Calculated properties

- rhombohedral PtCoO2 in R-3m, (11-20) slab, 4.2 Å film: DFT (PBEsol) surface energy σ 1.96 J/m^2
- CaC2-type lanthanum carbide, (001) slab, 9.8 Å film: DFT (PBEsol) surface energy σ 0.92 J/m^2